Simulation summary

| Crystal | Symmetry | System | Functional | Remark | Result |
|---|---|---|---|---|---|
| Sr2Rh4CuSb3 | #21 | cobalt at the rhodium position (site 1 of 3), substituted fraction x = 1/12 | DFT (PBEsol) | - | substitutional energy 0.94 eV |
| MgSn2 | #155 | neutral tin vacancy (next to 4 Mg and 8 Sn), 24-atom supercell, Sn-rich conditions | MS-PBEl | doubtful: it includes the strain energy of another functional's geometry | energy of formation 0.45 eV |
| In8PAs3Sb4 | #8 | tellurium at the antimony position (site 2 of 4), substituted fraction x = 1/12 | HSE06 hybrid DFT | - | calculated energy gap between occupied and unoccupied states 0.000 eV |
| CaPdGa2Ge | #107 | (100) surface, 4.1 Å slab | DFT (PBEsol) | - | surface energy σ 1.07 J/m2 |
| KGdPdO3 | C2/m | neutral Gd vacancy, 36-atom cell, from the pure elements | r2SCAN meta-GGA | doubtful: it includes the strain energy of another functional's geometry | energy of formation 10.71 eV |
| Ba2Cu3O5 | #65 | neutral oxygen vacancy (site 3 of 3), 50-atom simulation cell | DFT (PBEsol) | - | average DOS within approximately ±0.4 eV of the Fermi level 0.277 states/eV per atom |
| Cu7In6 | R-3m | Zn substituting for In (16-fold site), 1 in 24 | BEEF-vdW | - | average DOS within approximately ±0.4 eV of the Fermi level 0.338 states/eV per atom |
| Cu2Sn3 | - | (0001) film, ~13 Å thick | HSE06 hybrid DFT | - | calculated electronic band gap 0.00 eV |
| MgTi2Ir2 | #127 | - | DFT (PBEsol) | - | elastic stiffness c33 349.9 GPa; elastic stiffness c44 43.67 GPa; ν_H 0.359; longitudinal sound speed in the polycrystalline material 4.886 km/s; transverse wave speed c_T in a polycrystalline solid 2.294 km/s; elastic Debye temperature θ_D 304.6 K |
| clinopyroxene CaZnGe2O6 | #15 | (001) surface, 5.2 Å slab | DFT (PBEsol) | doubtful: this method may have relaxed the cell to another structure than the given one | ionization energy 6.63 eV |
| InAl3AsSb3 | Cm | - | PET-OMAD-S (machine-learned potential) | - | ΔH_f -0.15 eV atom⁻¹ |
| Mo4AlGeC2 | #187 | lead at the germanium position, substituted fraction x = 1/4 | r2SCAN meta-GGA | - | a-axis lattice constant 3.089 angstrom; unit-cell parameter c 13.12 angstrom; ⟨d⟩ from the doped site to its 6 NNs 2.841 angstrom; lattice volume change on a per-atom basis 1.860 % |